Calculated properties

## ZrSeTe [Cm]
vdW-DF-C09 results
remark: doubtful: it includes the strain energy of another functional's geometry
relative energy E_rel (reference: P21/m ordering): -5.346 meV per atom

## TiSn3SSe7 [Pm], -1.6% biaxial strain in the (001) plane
DFT (LDA) results
calculated electronic band gap: 0.00 eV

## Ca3N2 [P63/mmc]
DFT-r2SCAN results
C33: 106.1 GPa
C44: 42.92 GPa
polycrystalline Poisson's ratio ν (Hill average): 0.303
aggregate compressional wave velocity VP: 6.700 km/s
S-wave velocity of the polycrystalline material: 3.563 km/s
Debye temperature ΘD from the average sound velocity: 443.3 K

## ordered Ge0.5Sn0.5S0.25Te0.625Se0.125 [P2/m], -1.5% equibiaxial strain in (001)
DFT-r2SCAN results
a-axis lattice constant: 7.193 angstrom
unit-cell parameter b: 4.163 angstrom
cell length c: 14.27 angstrom
density: 6.095 g/cm3
average nearest-neighbor distance: 2.911 angstrom
shortest S–X distance (X in the first shell): 2.763 angstrom

## fcc argon [Fm-3m]
r2SCAN+D3(BJ) results
volume per atom: 37.1 Å³/atom

## ordered K0.5Li0.5Sn2Cl5 [I422]
MACE-MPA-0 (machine-learned potential) results
E_form: -1.30 eV per atom

## InCr4NiSe8 [F-43m]
HSE12 results
remark: doubtful
calculated electronic band gap: 0.00 eV

## Ti3NbFe2 [P4/mmm]
DFT-r2SCAN results
a-axis lattice constant: 2.955 angstrom
cell length c: 9.843 angstrom
density: 6.729 g/cm3
average nearest-neighbor distance: 2.599 angstrom

## cesium tetrabromomanganate(II) (Cs2MnBr4) [I4/mmm]
DFT-HSE06 results
remark: not the ground state
C44: 4.12 GPa
maximum local spin moment: 4.686 μB
polycrystalline Poisson's ratio ν (Hill average): 0.302
aggregate compressional wave velocity VP: 2.479 km/s
S-wave velocity of the polycrystalline material: 1.319 km/s
Debye temperature ΘD from the average sound velocity: 130.5 K

## ordered PbMg0.5Zn0.5S2 [Pmm2]
DFT-PBEsol results
hole effective mass (harmonic mean over directions): 0.351 m0

## KNp2S6 [Immm]
DFT-PBEsol results
density: 5.739 g/cm3
average nearest-neighbor distance: 2.480 angstrom
a-axis lattice constant: 3.892 angstrom
unit-cell parameter b: 5.296 angstrom
cell length c: 19.81 angstrom
avg. NN distance at the S site (4 neighbors): 2.707 angstrom

## BeHgZnCdS4 [Cm]
DFT-PBEsol results
volume per atom: 20.4 Å³/atom

## ScAuTe2 [R-3m]
DFT (LDA) results
average DOS within approximately ±0.2 eV of the Fermi level: 0.200 states/eV per atom
mean Fermi speed: 3.904 10⁵ m/s

## FePbTeO6 [P312]
MS-B86bl results
net magnetic moment μ: 0.22 μB per atom

## laitakarite (Bi4Se3), +1.2% strain applied along the [11-20] axis
vdW-DF3-opt2 results
strain-induced change in total energy: 0.472 meV per atom
axial stress under uniaxial loading (tensile positive): 0.542 GPa

## LaO2 [Fm-3m]
AM05 results
remark: doubtful: the cell is unstable against strain in DFT
bulk modulus K: 121 GPa

## Li2ThBi2 [P-3m1], at 1 GPa
LDA (VWN) results
hole effective mass (harmonic mean over directions): 0.272 m0

## ordered ScIn0.5Ga0.5O3 [R3], ordered, space group R3, 33% unlike pairs
DFT-PBEsol results
E_form: -2.63 eV per atom

## RuAgP [F-43m]
SCAN results
average DOS within approximately ±0.2 eV of the Fermi level: 0.522 states/eV per atom
mean Fermi speed: 5.932 10⁵ m/s

## orthorhombic SrCuO2, +2% strain applied along the [010] axis
DFT-PBEsol results
average DOS within approximately ±0.2 eV of the Fermi level: 0.735 states/eV per atom
degree of spin polarisation around EF: -1.83 %
maximum local spin moment: 0.087 μB

## C7H5F2NO [P21], at 6 GPa
HSE06+BSE results
binding energy Eb of the lowest-energy direct exciton: 1.495 eV
BSE refractive index at 589 nm: 1.998

## α-cristobalite germanium oxide, +1% strain applied along the [100] axis
DFT-PBEsol results
strain-induced change in total energy: 0.133 meV per atom
axial stress under uniaxial loading (tensile positive): 0.399 GPa

## NaAgO2 [Pmmm]
DFT-HSE06 results
E_form: -0.52 eV per atom

## Sr2Cu2MgO2Se2 [I4/mmm]
GAM results
electron effective mass: 0.18 m0